Computed values

We ran GGA-PBEsol on AgCu$_6$In (No. 187) (remark: doubtful: the k-mesh, or the interpolation on it, may be too coarse) and found that its electronic density of states near the Fermi level (within about 0.4 eV) is 0.258 states/eV per atom.